## MgZnSnO4 (space group Imma)
HSE06 results
remark: or more
least vertical distance from the electrons' band to the next, near its edge, in HSE06: 3 eV

## orthorhombic AcSn₅ (space group Immm, #71), (001) surface
r2SCAN results
work function: 4.23 eV